DFT results

crystal & system & theory & remark & result \\
\hline
cation-anion co-doped m-ZrO$_2$ (P21/c), Ga on 3.12% of cation sites, F on 1.56% of anion sites & relaxed lattice parameters and positions (zero stress), one Zr$_{31}$GaO$_{63}$F SQS, no configurational averaging & r²SCAN+rVV10 & - & CN_eff(Ga) 5.4; average first-shell bond length of Ga 1.999 angstrom; CN_eff(Zr) 6.7; average first-shell bond length of Zr 2.140 angstrom; CN_eff(O) 3.4; average first-shell bond length of O 2.135 angstrom \\
wurtzite-structure GaN with 6.25% cation-site occupancy by zirconium and 2.08% charge-compensating metal-site vacancies & relaxed lattice parameters and positions (zero stress), one Ga$_{44}$Zr$_3$N$_{48}$ SQS, no configurational averaging & r²SCAN+rVV10 & - & CN_eff(Ga) 4.0; average first-shell bond length of Ga 1.946 angstrom; CN_eff(Zr) 4.1; average first-shell bond length of Zr 2.074 angstrom; CN_eff(N) 3.9; average first-shell bond length of N 1.952 angstrom \\
boron-doped GaN, hexagonal BN-like polymorph with planarity enforced, 16.7% cation-site doping & relaxed lattice parameters and positions (zero stress), one Ga$_{40}$B$_8$N$_{48}$ SQS, no configurational averaging & r²SCAN+rVV10 & - & CN_eff(Ga) 3.3; average first-shell bond length of Ga 1.897 angstrom; CN_eff(B) 2.9; average first-shell bond length of B 1.503 angstrom; CN_eff(N) 2.5; average first-shell bond length of N 1.735 angstrom \\
wurtzite GaN with Mg on 16.7% of the cation sites and Ta on 8.33% of the cation sites & stress-free, one quasi-random Ga36Mg8Ta4N48 cell & r²SCAN+rVV10 & - & CN_eff(Ga) 3.9; average first-shell bond length of Ga 1.948 angstrom; CN_eff(Mg) 4.0; average first-shell bond length of Mg 2.049 angstrom; CN_eff(Ta) 4.0; average first-shell bond length of Ta 1.945 angstrom \\
monoclinic (P21/c) Hf0.5Zr0.5O2 with Ga on 6.25% of the cation sites and compensating vacancies on 1.56% of the O sites & clamped to the polar phase's (001) plane at +2% biaxial strain, in its own lowest orientation, one quasi-random Hf15Zr15Ga2O63 cell & r²SCAN+rVV10 & - & CN_eff(Ga) 5.0; average first-shell bond length of Ga 1.978 angstrom; CN_eff(Hf) 6.6; average first-shell bond length of Hf 2.122 angstrom; CN_eff(Zr) 6.5; average first-shell bond length of Zr 2.129 angstrom \\
indium-doped GaN, hexagonal BN-like polymorph with planarity enforced, 41.7% cation-site doping & relaxed lattice parameters and positions (zero stress), one Ga$_{28}$In$_{20}$N$_{48}$ SQS, no configurational averaging & r²SCAN+rVV10 & - & CN_eff(Ga) 3.5; average first-shell bond length of Ga 1.962 angstrom; CN_eff(In) 4.2; average first-shell bond length of In 2.164 angstrom; CN_eff(N) 3.5; average first-shell bond length of N 2.026 angstrom \\
wurtzite-structure Ga$_{0.75}$Sc$_{0.25}$N with 12.5% anion-site occupancy by oxygen and 4.17% charge-compensating metal-site vacancies & relaxed lattice parameters and positions (zero stress), one Ga$_{34}$Sc$_{12}$N$_{42}$O$_6$ SQS, no configurational averaging & r²SCAN+rVV10 & - & CN_eff(Ga) 4.0; average first-shell bond length of Ga 1.943 angstrom; CN_eff(Sc) 4.1; average first-shell bond length of Sc 2.076 angstrom; CN_eff(N) 3.8; average first-shell bond length of N 1.971 angstrom \\
tetragonal (P42/nmc) Hf0.5Zr0.5O2 with Y on 6.25% of the cation sites, Ga on 6.25% of the cation sites and compensating vacancies on 3.12% of the O sites & stress-free, one quasi-random Hf14Zr14Y2Ga2O62 cell & r²SCAN+rVV10 & the tetragonal cell is distorted, and is tetragonal only on average & CN_eff(Ga) 4.0; average first-shell bond length of Ga 1.891 angstrom; CN_eff(O) 3.2; average first-shell bond length of O 2.128 angstrom \\
rock salt-type Ga$_{0.75}$Sc$_{0.25}$N:B (12.5% of cations) & relaxed lattice parameters and positions (zero stress), one Ga$_{30}$Sc$_{12}$B$_6$N$_{48}$ SQS, no configurational averaging & r²SCAN+rVV10 & - & CN_eff(Ga) 5.2; average first-shell bond length of Ga 2.086 angstrom; CN_eff(Sc) 5.7; average first-shell bond length of Sc 2.200 angstrom; CN_eff(B) 2.8; average first-shell bond length of B 1.463 angstrom \\
vacancy-compensated Ga-doped ZrO$_2$ in the antipolar Pbca structure, 12.5% Ga on cation sites, 3.12% V_O on O sites & relaxed lattice parameters and positions (zero stress), one Zr$_{28}$Ga$_4$O$_{62}$ SQS, no configurational averaging & r²SCAN+rVV10 & - & CN_eff(Ga) 5.5; average first-shell bond length of Ga 2.006 angstrom; CN_eff(Zr) 6.6; average first-shell bond length of Zr 2.138 angstrom; CN_eff(O) 3.3; average first-shell bond length of O 2.119 angstrom \\
Gd-doped zinc-blende GaN (25% of cations replaced) & relaxed lattice parameters and positions (zero stress), one Ga$_{36}$Gd$_{12}$N$_{48}$ SQS, no configurational averaging & r²SCAN+rVV10 & - & CN_eff(Ga) 4.0; average first-shell bond length of Ga 1.969 angstrom; CN_eff(Gd) 4.0; average first-shell bond length of Gd 2.246 angstrom; CN_eff(N) 3.6; average first-shell bond length of N 2.000 angstrom \\
polar orthorhombic ZrO$_2$ (space group 29) with cation-site Ga at 6.25% and compensating O vacancies on 1.56% of the O sublattice & (111)-oriented film at +3% biaxial strain, single Zr$_{30}$Ga$_2$O$_{63}$ special quasirandom structure & r²SCAN+rVV10 & the polar phase is strongly distorted & CN_eff(Ga) 4.9; average first-shell bond length of Ga 1.965 angstrom; CN_eff(Zr) 6.4; average first-shell bond length of Zr 2.141 angstrom; CN_eff(O) 3.2; average first-shell bond length of O 2.132 angstrom \\
polar orthorhombic (Pca21) Hf0.5Zr0.5O2 with Al on 3.12% of the cation sites, Ga on 3.12% of the cation sites and compensating vacancies on 1.56% of the O sites & stress-free, one quasi-random Hf15Zr15AlGaO63 cell & r²SCAN+rVV10 & - & CN_eff(Ga) 5.7; average first-shell bond length of Ga 2.005 angstrom; CN_eff(O) 3.3; average first-shell bond length of O 2.117 angstrom \\
tetragonal (P42/nmc) ZrO2 with Ga on 12.5% of the cation sites and F on 6.25% of the anion sites & stress-free, one quasi-random Zr28Ga4O60F4 cell & r²SCAN+rVV10 & the tetragonal cell is distorted, and is tetragonal only on average & CN_eff(Ga) 4.3; average first-shell bond length of Ga 1.904 angstrom; CN_eff(Zr) 6.4; average first-shell bond length of Zr 2.136 angstrom; CN_eff(O) 3.1; average first-shell bond length of O 2.101 angstrom \\
rock salt GaN with Mg on 12.5% of the cation sites and Hf on 12.5% of the cation sites & stress-free, one quasi-random Ga36Mg6Hf6N48 cell & r²SCAN+rVV10 & - & CN_eff(Ga) 5.9; average first-shell bond length of Ga 2.118 angstrom; CN_eff(Hf) 5.9; average first-shell bond length of Hf 2.170 angstrom; CN_eff(Mg) 5.9; average first-shell bond length of Mg 2.192 angstrom \\
Be/Sn co-substituted wurtzite GaN with cation-site fractions of 12.5% Be and 12.5% Sn & relaxed lattice parameters and positions (zero stress), one Ga$_{36}$Be$_6$Sn$_6$N$_{48}$ SQS, no configurational averaging & r²SCAN+rVV10 & - & CN_eff(Ga) 4.0; average first-shell bond length of Ga 1.946 angstrom; CN_eff(Sn) 4.0; average first-shell bond length of Sn 2.041 angstrom; CN_eff(Be) 4.0; average first-shell bond length of Be 1.823 angstrom \\
wurtzite-structure Ga$_{0.75}$Sc$_{0.25}$N with 6.25% anion-site occupancy by oxygen and 2.08% charge-compensating metal-site vacancies & relaxed lattice parameters and positions (zero stress), one Ga$_{35}$Sc$_{12}$N$_{45}$O$_3$ SQS, no configurational averaging & r²SCAN+rVV10 & - & CN_eff(Ga) 4.0; average first-shell bond length of Ga 1.951 angstrom; CN_eff(Sc) 4.0; average first-shell bond length of Sc 2.066 angstrom; CN_eff(N) 3.9; average first-shell bond length of N 1.976 angstrom \\
gallium-doped Al$_{0.67}$Sc$_{0.33}$N, hexagonal BN-like polymorph with planarity enforced, 50% cation-site doping & relaxed lattice parameters and positions (zero stress), one Ga$_{24}$Sc$_{16}$Al$_8$N$_{48}$ SQS, no configurational averaging & r²SCAN+rVV10 & - & CN_eff(Ga) 4.2; average first-shell bond length of Ga 2.003 angstrom; CN_eff(Al) 4.2; average first-shell bond length of Al 1.970 angstrom; CN_eff(Sc) 4.7; average first-shell bond length of Sc 2.121 angstrom \\
Ga,Nb-codoped polar orthorhombic Hf$_{0.5}$Zr$_{0.5}$O$_2$ (Pca2₁) with 12.5% Ga and 12.5% Nb on the cation sites & relaxed lattice parameters and positions (zero stress), one Hf$_{12}$Zr$_{12}$Ga$_4$Nb$_4$O$_{64}$ SQS, no configurational averaging & r²SCAN+rVV10 & - & CN_eff(Ga) 5.3; average first-shell bond length of Ga 2.002 angstrom; CN_eff(Hf) 6.5; average first-shell bond length of Hf 2.116 angstrom; CN_eff(Zr) 6.4; average first-shell bond length of Zr 2.127 angstrom \\
layered hexagonal (held flat) GaN with Be on 12.5% of the cation sites and compensating vacancies on 4.17% of the N sites & stress-free, one quasi-random Ga42Be6N46 cell & r²SCAN+rVV10 & - & CN_eff(Ga) 3.6; average first-shell bond length of Ga 1.939 angstrom; CN_eff(Be) 2.5; average first-shell bond length of Be 1.665 angstrom; CN_eff(N) 3.3; average first-shell bond length of N 1.884 angstrom \\
Lu-doped wurtzite Ga$_{0.75}$Sc$_{0.25}$N with Lu on 4.17% of cation sites & relaxed lattice parameters and positions (zero stress), one Ga$_{34}$Sc$_{12}$Lu$_2$N$_{48}$ SQS, no configurational averaging & r²SCAN+rVV10 & - & CN_eff(Ga) 4.0; average first-shell bond length of Ga 1.958 angstrom; CN_eff(Sc) 4.0; average first-shell bond length of Sc 2.080 angstrom; CN_eff(Lu) 4.0; average first-shell bond length of Lu 2.154 angstrom \\
wurtzite GaN with In on 33.3% of the cation sites & (0001) film at +1% biaxial strain, one quasi-random Ga32In16N48 cell & r²SCAN+rVV10 & - & CN_eff(Ga) 4.0; average first-shell bond length of Ga 1.970 angstrom; CN_eff(In) 4.0; average first-shell bond length of In 2.140 angstrom; CN_eff(N) 3.8; average first-shell bond length of N 2.009 angstrom \\
layered hexagonal (held flat) GaN with Zn on 12.5% of the cation sites and Ti on 12.5% of the cation sites & stress-free, one quasi-random Ga36Zn6Ti6N48 cell & r²SCAN+rVV10 & - & CN_eff(Ga) 3.6; average first-shell bond length of Ga 1.950 angstrom; CN_eff(Ti) 4.1; average first-shell bond length of Ti 1.966 angstrom; CN_eff(Zn) 3.7; average first-shell bond length of Zn 2.020 angstrom \\
GaN:O in the held-flat layered hexagonal structure, O on 12.5% of anion sites, compensating cation vacancies on 4.17% of cation sites & Ga$_{46}$N$_{42}$O$_6$ supercell, zero stress & r²SCAN+rVV10 & - & CN_eff(Ga) 3.7; average first-shell bond length of Ga 1.938 angstrom; CN_eff(N) 3.6; average first-shell bond length of N 1.941 angstrom; CN_eff(O) 2.9; average first-shell bond length of O 1.925 angstrom \\
charge-compensated Ga-doped tetragonal ZrO$_2$ (P42/nmc) with Ga on 12.5% of cation sites and vacancies on 3.12% of O sites & ε$_{xx}$ = ε$_{yy}$ = -2% referred to the polar phase's (001) plane, this phase's own lowest-energy orientation, one SQS realization, Zr$_{28}$Ga$_4$O$_{62}$ & r²SCAN+rVV10 & the tetragonal cell is distorted, and is tetragonal only on average & CN_eff(Ga) 4.5; average first-shell bond length of Ga 1.921 angstrom; CN_eff(Zr) 6.6; average first-shell bond length of Zr 2.139 angstrom; CN_eff(O) 3.2; average first-shell bond length of O 2.110 angstrom \\
h-BN-like GaN with 12.5% Zr and 4.17% compensating vacancies on the cation sublattice, constrained to be planar & relaxed lattice parameters and positions (zero stress), one Ga$_{40}$Zr$_6$N$_{48}$ SQS, no configurational averaging & r²SCAN+rVV10 & - & CN_eff(Ga) 3.6; average first-shell bond length of Ga 1.949 angstrom; CN_eff(Zr) 4.4; average first-shell bond length of Zr 2.089 angstrom; CN_eff(N) 3.5; average first-shell bond length of N 1.966 angstrom \\
In-doped zinc-blende GaN (33.3% of cations replaced) & relaxed lattice parameters and positions (zero stress), one Ga$_{32}$In$_{16}$N$_{48}$ SQS, no configurational averaging & r²SCAN+rVV10 & - & CN_eff(Ga) 4.0; average first-shell bond length of Ga 1.959 angstrom; CN_eff(In) 4.0; average first-shell bond length of In 2.133 angstrom; CN_eff(N) 3.8; average first-shell bond length of N 1.999 angstrom \\
(Mg, Nb)-codoped GaN in the rocksalt structure (16.7% and 8.33% of cation sites, respectively) & relaxed lattice parameters and positions (zero stress), one Ga$_{36}$Mg$_8$Nb$_4$N$_{48}$ SQS, no configurational averaging & r²SCAN+rVV10 & - & CN_eff(Ga) 5.8; average first-shell bond length of Ga 2.107 angstrom; CN_eff(Nb) 5.5; average first-shell bond length of Nb 2.078 angstrom; CN_eff(Mg) 5.9; average first-shell bond length of Mg 2.191 angstrom \\
TiO$_2$:Ga,Cl (rutile, 2 Ga_Ti + 2 Cl_O in 8 f.u.) & lowest-energy arrangement identified, zero stress, space group Cm (No. 8) & r²SCAN+rVV10 & not checked against measurements & CN_eff(Ga) 4.9; max. Ga displacement from ideal site 0.36 angstrom; max. O displacement from ideal site 0.28 angstrom; max. Cl displacement from ideal site 0.09 angstrom \\
h-BN-like bulk GaN (layers kept flat) with 6.25% of the cations replaced by Zn and 2.08% of the N atoms removed for charge compensation & relaxed lattice parameters and positions (zero stress), one Ga$_{45}$Zn$_3$N$_{47}$ SQS, no configurational averaging & r²SCAN+rVV10 & - & CN_eff(Ga) 3.6; average first-shell bond length of Ga 1.946 angstrom; CN_eff(Zn) 3.5; average first-shell bond length of Zn 1.996 angstrom; CN_eff(N) 3.7; average first-shell bond length of N 1.947 angstrom \\
vacancy-compensated Ge-doped zinc-blende GaN (Ge on 12.5% and vacancies on 4.17% of cation sites) & relaxed lattice parameters and positions (zero stress), one Ga$_{40}$Ge$_6$N$_{48}$ SQS, no configurational averaging & r²SCAN+rVV10 & - & CN_eff(Ga) 3.9; average first-shell bond length of Ga 1.940 angstrom; CN_eff(Ge) 3.9; average first-shell bond length of Ge 1.867 angstrom; CN_eff(N) 3.8; average first-shell bond length of N 1.929 angstrom \\
anion-substituted WZ GaN ([As] = 8.33% of anions) & Ga$_{48}$N$_{44}$As$_4$ supercell, zero stress & r²SCAN+rVV10 & - & CN_eff(Ga) 3.8; average first-shell bond length of Ga 1.967 angstrom; CN_eff(N) 4.0; average first-shell bond length of N 1.960 angstrom; CN_eff(As) 4.1; average first-shell bond length of As 2.311 angstrom \\